First-principles data

Al2ZnCuLiSe2S3 in C2221, orthorhombic was studied in DFT (r2SCAN), where its shear modulus equals 29 GPa and its Young's modulus equals 76 GPa.
Within DFT (r2SCAN), Sc23TlSe24S24 in P1, triclinic is found to have a shear modulus of 29 GPa and a Young's modulus of 74 GPa.
vanadium dioxide(M1) in P21/c, monoclinic was studied in r²SCAN+U, where its shear modulus equals 100 GPa and its Young's modulus equals 257 GPa.
Ti3K5ON5 in C2, monoclinic was studied in DFT (r2SCAN), where its shear modulus equals 19 GPa and its Young's modulus equals 49 GPa.
MoW2YO8 in P2/c, monoclinic was studied in r²SCAN+U, where its shear modulus equals 66 GPa and its Young's modulus equals 175 GPa.
Dy5Y3Pt2Al2 in F-43m was studied in DFT (r2SCAN), where its shear modulus equals 31 GPa and its Young's modulus equals 80 GPa.
Within DFT (r2SCAN), Pd27Te5 in F-43m, cubic is found to have a shear modulus of 24 GPa and a Young's modulus of 69 GPa.
Cd2SiO4 in R-3 was studied in r²SCAN+rVV10, where its shear modulus equals 15 GPa and its Young's modulus equals 40 GPa.
Within DFT (PBEsol), Nb12Si11B in Amm2 is found to have a shear modulus of 105 GPa and a Young's modulus of 268 GPa.
Within r²SCAN+rVV10, ThSbF in P-6m2, hexagonal is found to have a shear modulus of 54 GPa and a Young's modulus of 138 GPa.
Within r²SCAN+rVV10, La5ON4 in I4/m, tetragonal is found to have a shear modulus of 72 GPa and a Young's modulus of 182 GPa.
Pb2Nb5Te2 in Cmmm, orthorhombic was studied in r²SCAN+rVV10, where its shear modulus equals 32 GPa and its Young's modulus equals 81 GPa.
Within DFT (r2SCAN), Ni3Hf in P63/mmc, hexagonal is found to have a shear modulus of 86 GPa and a Young's modulus of 226 GPa.
IrNaSeS in P3m1, trigonal was studied in r²SCAN+rVV10, where its shear modulus equals 41 GPa and its Young's modulus equals 105 GPa.
Within DFT (r2SCAN), InPdLu in P-62m, hexagonal is found to have a shear modulus of 32 GPa and a Young's modulus of 88 GPa.
Within r²SCAN+rVV10, Zr(CO3)(OH)2 in P21, monoclinic is found to have a shear modulus of 51 GPa and a Young's modulus of 131 GPa.